Mg<sub>4</sub>NbS<sub>3</sub>O<sub>2</sub> in Cm, monoclinic by AM05 (remark: doubtful: it includes the strain energy of another functional's geometry) => formation energy referenced to the I4/m phases of Mg<sub>4</sub>NbO<sub>5</sub> and Mg<sub>4</sub>NbS<sub>5</sub> 132.7 meV per atom